We ran r²SCAN+rVV10 on a full inhibitor layer of isopropanol (bound by iPrOH → C3H7O* + H*, opening a bond of the surface) on amorphous SiO2 with 4.1×10¹⁴ OH/cm² (in-plane cell area 1.45 nm², areal density of 1.4 molecules/nm²) (remark: one more molecule would fit; one patch of a glass that a learned potential made; sensitive to the site; the slab has a lower form; this layer may not form) and found that its slab highest occupied molecular orbital (HOMO) energy, E − E_vac is -7.33 eV and its vacuum-referenced conduction band minimum (CBM) of the slab is -1.68 eV.